formula, space group, system, functional, remark, result, measured
Ta3WMo(100) surface, #12, 13.1 Å film, BEEF-vdW, doubtful: it includes the strain energy of another functional's geometry, specific surface energy 3.13 J/m², -
Co5Al6, #12, "Ni_Co (14-fold site), 1 in 15", HISS, -, DOS within ~0.4 eV of E_F 0.237 states/eV per atom, -
IrRh2In4, R-3m, "(10-11) surface, 7.7 Å film", HSE06 hybrid DFT, -, theoretical bandgap 0.00 eV, -
BaMgBiF(100) surface, #129, 11.6 Å film, HISS+SOC, -, electron affinity 2.36 eV, -
Hf2SiAsTe2, -, 2D sheet, DFT (PBEsol), -, vacuum work function 4.31 eV, -
Rh3Sn4, R-3m, "Cu substituting for Rh (next to 2 Rh and 6 Sn), 1 in 12", r2SCAN meta-GGA, -, substitution energy 0.64 eV, -
NbFeS5, #11, -, r²SCAN+rVV10, doubtful, E_form -0.79 eV/atom, -
RbHg2AlTe4, #23, -, MACE-MPA-0 (machine-learned potential), -, volume 40.3 Å^3/atom, -
Cs4CuAg3O4, Fmm2, -, r2SCAN meta-GGA, -, shear modulus (VRH average) 9.39 GPa; E_Hill 25.06 GPa; mixing energy relative to CsAgO and CsCuO in the I4/mmm structure -0.315 meV/atom; ν (Hill average) 0.334; polycrystalline longitudinal elastic wave velocity v_l 2.710 km/s; v_t (polycrystal) 1.352 km/s, -
Sn2GeTe4, P-1, "neutral Ge vacancy, 35-atom cell", r²SCAN+rVV10+SOC, -, DOS within ~0.4 eV of E_F 0.391 states/eV per atom, -
Y2Ir3PtSi4, #115, "neutral v_Y, 30-atom cell, from the pure elements", HSE06 hybrid DFT, doubtful: it includes the strain energy of another functional's geometry, E_form 4.93 eV, -
Pt2CoNi3Cu2Ru8, #107, -, DFT (PBEsol), -, theoretical bandgap 0.00 eV, -
V11Ru, #12, "Ti_V (site 1 of 5), 1 in 22", HSE06 hybrid DFT, -, substitution energy 0.45 eV, -
Ag9In2Ga, P4/mmm, -, r²SCAN+SOC, -, DOS within ~0.4 eV of E_F 0.312 states/eV per atom, -
La2RuRhGe4, #6, -, r2SCAN meta-GGA, -, DOS within ~0.4 eV of E_F 0.379 states/eV per atom, -
lithium azide (LiN3), -, "(010) surface, 6.6 Å film", PBEsol+D3(BJ), -, ionization energy 5.92 eV, -
LaSeO3F(010) surface, #11, 14.7 Å film, r2SCAN meta-GGA, "doubtful: the cells may differ in a second way, such as a distortion that only some of them made, so their differences needn't come from the stated change", specific surface energy 0.40 J/m², -
Sc3SbSe2, #15, -, MACE-MPA-0 (machine-learned potential), -, frequency of the lowest Γ-point optical mode (negative values denote imaginary frequencies) 63.35 cm⁻¹, -
HfZr2C3(110) surface, #139, 9.3 Å film, DFT (PBEsol), -, DOS within ~0.2 eV of E_F 0.174 states/eV per atom, -
RbK3Na2Li2Te4, Fmm2, -, r2SCAN meta-GGA, -, volume 33.3 Å^3/atom, -
reidite (ZrSiO4), I41/a, "B substituting for Si, 1 in 10", HSE06 hybrid DFT, -, theoretical widest DOS gap near the Fermi level E_F 4.789 eV; theoretical ε(lowest unoccupied) − ε(highest occupied) 0.624 eV; net spin magnetisation per cell 1 μB; largest atomic spin magnetic moment 0.194 μB, undoped ZrSiO4 (phase not stated): band gap = 6.5 eV (approximate)
Mo3S2SeTe3, #8, "substitutional vanadium on the Mo site (next to 1 S, 2 Se and 3 Te), 1 in 15", r²SCAN+rVV10, -, substitution energy -0.09 eV, -
Ni6Zn2C, #225, "Al_Zn, 1 in 8", HSE06 hybrid DFT, -, DOS within ~0.4 eV of E_F 0.223 states/eV per atom, -
double perovskite Ba2InSbO6, -, -, r²SCANh, -, theoretical widest DOS gap near the Fermi level E_F 2.406 eV; theoretical ε(lowest unoccupied) − ε(highest occupied) 2.406 eV, -